Computed values

## reaction RuO(cymene)* → Ru(cymene)* + O* on Ru(10-15), cymene: p-cymene
rev-vdW-DF2 results
remark: this method missed its lab check; a bond is so stretched that an adsorbate may be little more than its pieces; the barrier may be far too high, as the path may not begin at the reactant's lowest pose
energy barrier for the surface reaction from the adsorbed initial state: 0.49 eV

## reaction Mo(EtCp)2* → Mo(cyclo[C(CH2CH2)CHCHCHCH])(EtCp)* + H* on Mo(110)
r2SCAN+rVV10//rev-vdW-DF2 results
remark: the same calculation in rev-vdW-DF2 missed its lab check
energy barrier for the surface reaction from the adsorbed initial state: 0.80 eV